{"compound": "MgRhGa2", "space_group": "P21/c", "method": "r²SCAN", "electric field gradient Vzz at Mg [×10²¹ V/m²]": -1.16, "η of the EFG at Mg": 0.26, "modulus of the magnesium nuclear quadrupole coupling e²Qq/h [MHz]": 5.56, "highest ν_NQR(Mg) [MHz]": 1.65, "electric field gradient Vzz at Rh [×10²¹ V/m²]": -2.11, "η of the EFG at Rh": 0.73}
{"compound": "Sc2RuSi2 (scandium ruthenium silicide)", "space_group": "P4/mbm", "method": "r²SCAN", "calculated band-gap energy [eV]": 0.00}
{"compound": "C6H5AlO6P2", "space_group": "P21/c", "method": "r2SCAN+rVV10", "electric field gradient Vzz at Al [×10²¹ V/m²]": -1.00, "η of the EFG at Al": 0.39, "modulus of the aluminum nuclear quadrupole coupling e²Qq/h [MHz]": 3.56, "highest ν_NQR(Al) [MHz]": 1.04}
{"compound": "CsRbCd2Sb2 (cesium rubidium cadmium antimonide)", "space_group": "P-3m1", "method": "r2SCAN+rVV10", "Sb 5s electron count per atom (filled states)": 1.8, "mean energy of the filled antimony 5s states measured from the valence band edge [eV]": -8.69, "Sb 5p electron count per atom (filled states)": 4.6, "mean energy of the filled antimony 5p states measured from the valence band edge [eV]": -1.58}
{"compound": "K3CdB5O10", "space_group": "P21/c", "method": "r²SCAN", "O 2p electron count per atom (filled states)": 5.0, "mean energy of the filled oxygen 2p states measured from the valence band edge [eV]": -2.75}
{"compound": "NaBaInSe3 (sodium barium indium selenide)", "space_group": "Cmcm", "method": "r2SCAN+rVV10", "electron effective mass mn* (density of states) [m0]": 0.35, "conduction band effective density of states Nc at 300 K [cm^-3]": 5.1e+18, "E_CB2 − E_CB1 [eV]": 0.25, "effective mass of a hole (m*h) [m0]": 1.2, "valence-band density-of-states effective mass [m0]": 2.0, "effective density of states at the valence band edge at 300 K [cm^-3]": 7e+19}
{"compound": "intermetallic DyNiAl2", "space_group": "Cmcm", "method": "r²SCAN", "width of the energy range where the principal components of Re ε differ in sign [eV]": 0.00, "mean imaginary part of the interband dielectric function from 800 to 2500 nm": 26}
{"compound": "CsTl3In2Cl6 (cesium thallium indium chloride)", "space_group": "C2/m", "method": "r2SCAN+rVV10", "electron effective mass m* [m0]": 0.54}
{"compound": "Ca3LaPt2", "space_group": "Pmc21", "method": "r²SCAN", "avg. Bader charge (Ca) [e]": 1.26, "avg. Bader charge (La) [e]": 1.27, "avg. Bader charge (Pt) [e]": -2.52}
{"compound": "Sc6CoPt5", "space_group": "Cmmm", "method": "r²SCAN", "11 component of the elastic stiffness tensor in Voigt notation [GPa]": 218, "12 component of the elastic stiffness tensor in Voigt notation [GPa]": 95.4, "13 component of the elastic stiffness tensor in Voigt notation [GPa]": 114, "22 component of the elastic stiffness tensor in Voigt notation [GPa]": 211, "23 component of the elastic stiffness tensor in Voigt notation [GPa]": 113, "33 component of the elastic stiffness tensor in Voigt notation [GPa]": 200}
{"compound": "Sc3PdC (scandium palladium carbide)", "space_group": "Imma", "method": "r²SCAN", "average Bader volume per Sc atom [Å³]": 11.6, "average Bader volume per Pd atom [Å³]": 35.2, "average Bader volume per C atom [Å³]": 18.0}
{"compound": "Ca2NCl", "space_group": "R-3m", "method": "r²SCAN", "effective mass of electrons in the (001) plane [m0]": 0.60, "electron effective mass along the c axis [m0]": 0.61}
{"compound": "intermetallic Mg2PdAl6", "space_group": "P-3m1", "method": "r²SCAN", "calculated band-gap energy [eV]": 0.00}
{"compound": "intermetallic Ti4WIn3", "space_group": "P4/mmm", "method": "r²SCAN", "modulus of elasticity in shear [GPa]": 53.5, "Young modulus [GPa]": 139, "Poisson ratio": 0.29, "ρ [g/cc]": 8.15, "modulus of hydrostatic compression [GPa]": 110, "elastic anisotropy index Aᵁ": 1.2}
{"compound": "BiN2F3", "space_group": "P21/m", "method": "r2SCAN+rVV10 shifted to the HSE06 gap", "photon energy at which the direct absorption coefficient reaches 1 μm⁻¹ [eV]": 6.39, "calculated E_onset − Eg [eV]": 0.09, "photon energy at which the direct absorption coefficient reaches 10 μm⁻¹ [eV]": 6.53, "α at 589 nm (direct transitions only) [per μm]": 0.00, "theoretical maximum power conversion efficiency of a 0.5 μm thick solar cell from direct absorption [%]": 0.0}
{"compound": "C4H8CdCl2N8", "space_group": "P21/c", "method": "HSE", "calculated band-gap energy [eV]": 5.26}